First-principles data

r²SCAN+U gives BaCuNiF7 [C2] an electron effective mass of 13.00 electron masses.
r²SCAN+rVV10 gives the rubidium silver calcium chloride RbAgCaCl4 [P21/m, No. 11] an electron effective mass of 0.49 electron masses.
r²SCAN gives K2PtU3O12 [R-3m] an electron effective mass of 18.00 electron masses.
r²SCAN+rVV10 gives the cesium rubidium beryllium bromide CsRbBe2Br6 [C2/c, No. 15] an electron effective mass of 0.43 electron masses.
r²SCAN+rVV10 predicts that As1 Cl2 F6 [C2/m, No. 12] has an electron effective mass of 11.00 electron masses.
r²SCAN+rVV10 gives As1 Ca2 Cl3 Sr1 [P4/mmm, No. 123] an electron effective mass of 0.55 electron masses.
r²SCAN+rVV10 gives C16H16CdN6O8 [P-1] an electron effective mass of 8.70 electron masses.
r²SCAN+rVV10 gives the strontium tin telluride Sr2SnTe3 [Immm, No. 71] an electron effective mass of 0.16 electron masses.
r²SCAN+rVV10 gives Cs3RbCd2Cl8 [P-3m1] an electron effective mass of 0.49 electron masses.
r²SCAN+U+rVV10 predicts that MnO2 (manganese dioxide) [P63mc, No. 186] has an electron effective mass of 0.95 electron masses.
r²SCAN gives CaAg5F8 [I-4] an electron effective mass of 10.00 electron masses.
r²SCAN+U gives InCrO3 [R-3] an electron effective mass of 0.37 electron masses.
r²SCAN+U predicts that Ni2 O3 Sb1 [P-1, No. 2] has an electron effective mass of 0.74 electron masses.
r²SCAN gives As2 La1 O6 Rb3 [P-3m1, No. 164] an electron effective mass of 2.40 electron masses.
r²SCAN+rVV10 predicts that the magnesium uranium chloride MgUCl6 [C2/m, No. 12] has an electron effective mass of 14.00 electron masses.
r²SCAN+U predicts that Rb2CeMnO4 [P2/m] has an electron effective mass of 26.00 electron masses.
r²SCAN gives the actinium zinc nitride AcZn3N3 [P63/m, No. 176] an electron effective mass of 0.24 electron masses.
r²SCAN predicts that the sodium niobium selenide NaNbSe2 [P63/mmc, No. 194] has an electron effective mass of 0.62 electron masses.
r²SCAN gives Ca1 F1 Li1 Nb2 O6 [I-4m2, No. 119] an electron effective mass of 0.58 electron masses.
r²SCAN predicts that K2EuBe2F8 [R-3m] has an electron effective mass of 0.60 electron masses.
r²SCAN predicts that the cesium lithium cerium oxide CsLiCeO3 [Cmcm, No. 63] has an electron effective mass of 27.00 electron masses.
r²SCAN+U+rVV10 gives the thallium vanadium chloride Tl2VCl4 [I4/mmm, No. 139] an electron effective mass of 0.67 electron masses.
r²SCAN+rVV10 predicts that GaPSe4 [P222] has an electron effective mass of 1.40 electron masses.
r²SCAN gives scheelite-type CaZnF4 an electron effective mass of 0.58 electron masses.